With GW (G₀W₀@HSE06), we obtain for TiSn2O6 in P-31m a calculated band gap of 4.3 eV.
Calculations on CaMgSb in I4/mmm (-3% uniaxial strain along [001]) with GGA-PBEsol yield a volume of 26 Å³ per atom.
Calculations on B2 NiMn in Pm-3m (+0.5% biaxial strain in the (001) plane) with PBEsol+SOC yield a density of states within about 0.2 eV of the Fermi level of 0.758 states/eV per atom, a largest spin moment on one atom of 3.417 μB and a largest orbital moment on one atom, in size of 0.046 μB.
With WC, we obtain for CsIBr6 in C2/m a volume of 40 Å³ per atom.
Calculations on CsRbMnCl4Br2 in I-4m2 with GGA-PBEsol (remark: doubtful) yield a hole mass (harmonic mean over directions) of 1.295 m_e.
Calculations on MgCd2Zn2O5 in P1 (-3% biaxial strain in the (001) plane) with HSE06 hybrid DFT yield a calculated band gap of 1.9 eV.
With PBEsol+DMFT, we obtain for Y4PdAu2Zn in R-3m (-1% uniaxial strain along [11-20]) a calculated band gap of 0.0 eV.
Calculations on Ga8N3As4Sb in P3m1 with r2SCAN meta-GGA yield a density of states within about 0.4 eV of the Fermi level of 0.096 states/eV per atom.
With DFT-LDA, we obtain for CaGeCl4 in C2/m a hole mass (harmonic mean over directions) of 1.139 m_e.
Calculations on LaCmBr3Cl3 in P-6 with r2SCAN meta-GGA yield a largest spin moment on one atom of 6.539 μB.
With vdW-DF2, we obtain for Cu3AsSeS3 in Ama2 (remark: doubtful: it includes the strain energy of another functional's geometry) an energy relative to the Cm order of 2.554 meV/atom.
With GGA-PBEsol, we obtain for CoNi2Si4 in R-3m a formation energy of -0.5 eV per atom.
Calculations on Nd2Ir3RhGe4 in P-4m2 (at 5 GPa) with GGA-PBEsol yield a volume of 17 Å³ per atom.
Calculations on Mn5B6 in Cmmm (spins ferromagnetic) with r2SCAN+rVV10 yield a magnetic moment of 1.0 μB per atom.
With HSEsol, we obtain for α-PbO2-type tin(IV) oxide in Pbcn (-2.4% uniaxial strain along [001]) an onset of strong absorption (10 per μm) of 5.009 eV, a reflectance at 589 nm of 10.24 %, a refractive index at 589 nm of 1.941, an extinction coefficient at 589 nm of 0.000, a refractive index at 193 nm of 2.161 and an extinction coefficient at 193 nm of 0.357. In the lab, unstrained SnO2 (P42/mnm) shows a refractive index of 1.997 (at 589 nm).
Calculations on BaNiPb2 in Cmcm with HSE06 hybrid DFT yield a formation energy of -0.4 eV per atom.
With MACE-MPA-0 (machine-learned potential), we obtain for ErPS4 in I41/amd a bulk modulus of 44 GPa.
With r2SCAN meta-GGA, we obtain for NbNi7 in Fm-3m a density of states within about 0.2 eV of the Fermi level of 0.883 states/eV per atom, a spin polarisation near the Fermi level of -74.51 % and a largest spin moment on one atom of 0.974 μB.
With GFN1-xTB (tight binding), we obtain for Ge4SiC in P3m1 a volume of 20 Å³ per atom.
Calculations on CsNa2VO4 in I-42m with DD-RSH-CAM yield a calculated band gap of 7.6 eV.
With r2SCAN0, we obtain for BaYLiTe3 in P21/m a calculated smallest direct gap of 2.470 eV.
With AM05, we obtain for Ti (titanium) in P6/mmm a density of states within about 0.2 eV of the Fermi level of 1.002 states/eV per atom and a mean Fermi velocity of 2.168 10⁵ m/s.
Calculations on AuBiTe in C2/c (on the lattice of AuSbTe) with optB88-vdW (remark: doubtful: the gap is so narrow that the bands may be crossed or inverted) yield a calculated band gap of 0.1 eV.
With MACE-MPA-0+D3(BJ) (machine-learned potential), we obtain for Al5N3As2 in C2 a lowest optical phonon at the zone centre (negative if imaginary) of 135.1 cm⁻¹.
With AM05, we obtain for Y3NiAg2 in P4/mmm a calculated band gap of 0.0 eV.
With r2SCAN meta-GGA, we obtain for CO2 in C2/c (at 1.5 GPa) a hole mass (harmonic mean over directions) of 2.967 m_e.
Calculations on BiAs2Te3 in P-3m1 (+1.2% shear strain between [1-100] and [0001]) with vdW-DF-cx yield a calculated band gap of 0.0 eV.
With PET-OMat-S (machine-learned potential), we obtain for Sn4SbAs2 in Ama2 a formation energy of 0.0 eV per atom.
Calculations on Ga4SbAs3 in Pm with HSE06 hybrid DFT yield an energy relative to the P63mc order of 5.962 meV/atom.
Calculations on MnPtS2 in R-3m (no spin) with RPA@PBEsol (remark: doubtful: it includes the strain energy of another functional's geometry) yield an energy relative to the ferromagnetic start of 453.9 meV per Mn atom.
With MACE-MPA-0 (machine-learned potential), we obtain for RbCoO6I in P312 a bulk modulus of 40 GPa.
Calculations on MgZnSn2Sb4 in I-4 with HSE06 hybrid DFT yield a volume of 33 Å³ per atom.